Calculations on an O atom (neighbours Ga at 1.82 Å (which has 4 O), Ga at 1.89 Å (3 O), In at 2.06 Å (5 O); 3.01 Å from the defect) at an O vacancy (charge 0; the missing O was bonded to 2 In, 1 Ga and 1 Zn; nearest metals Ga at 1.4 Å, Zn at 1.6 Å, In at 2.5 Å, In at 2.9 Å and Ga at 3.1 Å) in low-density non-crystalline InGaZnO$_{4}$ (mass density 5.53 g/cm³) with r2SCAN with a full core hole (remark: such values missed their lab check; a learned potential made the glass) yield a ΔE$_{onset}$ (O K-edge XAS, relative to the same atom without the defect) of -0.63 eV and a shift of the intensity-weighted mean energy of the O K-edge absorption vs. the same atom with the defect absent of 0.00 eV.
With r2SCAN with half a core hole, we obtain for an O atom (neighbours Ga at 1.92 Å (which has 4 O), Ga at 1.98 Å (4 O), Zn at 2.06 Å (4 O), Zn at 2.09 Å (4 O); 1.46 Å from the defect) at an O vacancy (charge +2; the missing O was bonded to 1 In, 1 Ga and 2 Zn; nearest metals Zn at 1.7 Å, Zn at 2.1 Å, Ga at 2.3 Å, In at 2.7 Å and Zn at 3.1 Å) in a-InGaZnO (In:Ga:Zn = 1:1:4) (remark: such values missed their lab check; a learned potential made the glass) a ΔE$_{onset}$ (O K-edge XAS, relative to the same atom without the defect) of 0.42 eV and a shift of the intensity-weighted mean energy of the O K-edge absorption vs. the same atom with the defect absent of -0.67 eV.
Calculations on an O atom (neighbours Ga at 1.84 Å (which has 4 O), Zn at 1.92 Å (4 O), In at 2.17 Å (6 O), In at 2.59 Å (5 O); 2.63 Å from the defect) at an O vacancy (charge 0; the missing O was bonded to 2 In and 1 Ga; nearest metals In at 1.6 Å, In at 1.8 Å, In at 2.7 Å, Ga at 2.8 Å and Ga at 3.4 Å) in a-InGaZnO (In:Ga:Zn = 2:1:1) with r2SCAN with a full core hole (remark: such values missed their lab check; a learned potential made the glass) yield a ΔE$_{onset}$ (O K-edge XAS, relative to the same atom without the defect) of -0.11 eV and a shift of the intensity-weighted mean energy of the O K-edge absorption vs. the same atom with the defect absent of -0.20 eV.
Calculations on an O atom (neighbours Zn at 1.98 Å (which has 4 O), Zn at 2.03 Å (4 O), In at 2.15 Å (5 O), In at 2.28 Å (4 O); 2.82 Å from the defect) at an O vacancy (charge 0; the missing O was bonded to 2 In and 2 Zn; nearest metals In at 2.1 Å, Zn at 2.1 Å, Zn at 2.6 Å, In at 3.2 Å and In at 3.5 Å) in a-InGaZnO (In:Ga:Zn = 4:2:3) with LAK with a full core hole on r2SCAN geometries (remark: such values missed their lab check; a learned potential made the glass; it may ionize in a larger cell; includes a lasting rearrangement of the glass) yield a ΔE$_{onset}$ (O K-edge XAS, relative to the same atom without the defect) of -0.30 eV and a shift of the intensity-weighted mean energy of the O K-edge absorption vs. the same atom with the defect absent of -0.16 eV.
Calculations on an O atom (neighbours Ga at 1.90 Å (which has 3 O), Ga at 2.14 Å (4 O), In at 2.19 Å (6 O), In at 2.37 Å (6 O); 2.61 Å from the defect) at an O vacancy (charge 0; the missing O was bonded to 1 In and 2 Ga; nearest metals Ga at 1.6 Å, Ga at 1.9 Å, In at 2.0 Å, Ga at 3.2 Å and In at 3.2 Å) in amorphous ternary oxide containing indium and gallium in a mole ratio of 3 to 1 with r2SCAN with half a core hole (remark: such values missed their lab check; a learned potential made the glass) yield a ΔE$_{onset}$ (O K-edge XAS, relative to the same atom without the defect) of -0.85 eV and a shift of the intensity-weighted mean energy of the O K-edge absorption vs. the same atom with the defect absent of -0.15 eV.